First-principles data

Ti5Ni2Ge in I4/mcm by r2SCAN → titanium 3d density of states at the Fermi energy per eV per titanium atom 1.18, nickel 3d density of states at the Fermi energy per eV per nickel atom 0.42, germanium 4s density of states at the Fermi energy per eV per germanium atom 0.011, germanium 4p density of states at the Fermi energy per eV per germanium atom 0.11
CaGeF6 in R-3 by r2SCAN → Ge 4s orbital occupancy per atom 0.5, band center ε_4s − E_VBM of occupied Ge states -6.19 eV, Ge 4p orbital occupancy per atom 0.7, band center ε_4p − E_VBM of occupied Ge states -3.46 eV, F 2p orbital occupancy per atom 5.6, band center ε_2p − E_VBM of occupied F states -1.30 eV
Ca6InN5 in P63/mcm by r2SCAN → Vzz at the Ca nucleus 2.99 ×10²¹ V/m², asymmetry parameter η of the Ca EFG tensor 0.53, magnitude of e²qQ/h at the Ca site 2.95 MHz, highest NQR transition frequency for Ca 0.613 MHz, Vzz at the In nucleus 37.4 ×10²¹ V/m², asymmetry parameter η of the In EFG tensor 0.00
Ni2RhIr3 in C2/c by r2SCAN → Vzz at the Ni nucleus 1.28 ×10²¹ V/m², asymmetry parameter η of the Ni EFG tensor 0.61, magnitude of e²qQ/h at the Ni site 5.01 MHz, highest NQR transition frequency for Ni 2.65 MHz, Vzz at the Rh nucleus -2.32 ×10²¹ V/m², asymmetry parameter η of the Rh EFG tensor 0.47
Mg3PtAg2 in P-3m1 by r2SCAN → stiffness matrix element C11 155 GPa, stiffness matrix element C12 64.2 GPa, stiffness matrix element C13 47.6 GPa, stiffness matrix element C33 166 GPa, stiffness matrix element C44 29.7 GPa, stiffness matrix element C14 -21.5 GPa
YAlO3 in Pmc21 by r2SCAN → E_above_hull 79 meV per atom, atomisation energy per atom 6.81 eV per atom, volumetric mass density 4.97 g/cm^3; vs experimental value: YAlO3 (orthorhombic, Pnma): density = 5.35 g/cm³ (single crystal, undoped)
AgAl5Se8 in P-42m by r2SCAN+rVV10 → effective hole mass parallel to the ab plane 0.66 mₑ
Mg4CuIn in C2/c by r2SCAN → interband contribution to ε2 at 3 eV 6.0, interband contribution to ε2 at 5 eV 1.6
Zr2CuIn in P4/mmm by r2SCAN → wavelength at the reflectance minimum 390 nm, reflectance at the local minimum of the reflection spectrum 42 %
Ba2HfIrO6 in Fm-3m by r2SCAN → net spin moment 0.10 Bohr magnetons per atom
LiCa2RuO6 in P21/c by HSE06 → maximum magnitude of the atomic-sphere moment μ(Ru) 0.51 Bohr magnetons, maximum magnitude of the atomic-sphere moment μ(O) 0.12 Bohr magnetons
Fr2CaBr4 in I4/mmm by r2SCAN+rVV10 → avg. Bader vol. (Fr) 45.3 Å³, avg. Bader vol. (Ca) 13.2 Å³, avg. Bader vol. (Br) 42.8 Å³